Simulation summary

tetragonal Mn₂Ag (I4/mmm, No. 139); DFT-r2SCAN; volume: 15.7 Å³ per atom
hexagonal BaMgSiO₄ (P6₃, No. 173); DFT-r2SCAN; density: 3.98 g/cm³; energy above competing phases: 26 meV/atom; cohesive energy: 5.98 eV/atom